DFT results

1. trigonal ZrHfSe4 in P-3m1, #164, [1-100]–[11-20] shear strain: +3.6%: PBE+D3(BJ) (remark: without LO-TO splitting) highest optical phonon frequency at Γ 259 1/cm